First-principles data

AlGaPSb (P2/m, monoclinic) was studied in revTPSS, where its theoretical E_gap equals 0.00 eV.
Within BEEF-vdW, Ba3As2Sb (P-62m) is found to have a theoretical E_gap of 0.25 eV.